Crystal; Symmetry; Case; Method; Result
ZrVBr₆; P3̄1m, trigonal; P = 4.5 GPa; r2SCAN+D3(BJ); "highest Gamma-point phonon wavenumber of the calculated cell 294.9 cm-1; max. atomic spin moment ms 2.440 μB"
SiTe2; I-42d; -; DFT-r2SCAN; highest Gamma-point phonon wavenumber of the calculated cell 377.5 cm-1
AgBC₄P₃N; R3m, rhombohedral; -; DFT-PBEsol; highest Gamma-point phonon wavenumber of the calculated cell 2258 cm-1
Ba₂La₂NaAgS₆; Amm2, orthorhombic; -; PBE0; highest Gamma-point phonon wavenumber of the calculated cell 308.1 cm-1